Simulation summary

shorted capacitor of tetragonal (P4mm) PbTiO₃ (001) on SrO-ended SrRuO₃(001) and under Pd(001), 17 cation planes thick, ending in TiO2, cubic perovskite SrRuO3 and fcc Pd strained to fit the film, abrupt single-domain model, polarized away from the top interface, at the interface that the polarization points toward by r2SCAN+rVV10 (remark: not checked against measurements) → number of contacts per unit area between film Ti and electrode O atoms 6.6 per nm², minimum distance between Ti in the film and O in the electrode 1.80 Å, average Ti(film)–O(electrode) contact distance 1.80 Å, number of contacts per unit area between film O and electrode Sr atoms 26.6 per nm², minimum distance between O in the film and Sr in the electrode 2.98 Å, average O(film)–Sr(electrode) contact distance 2.98 Å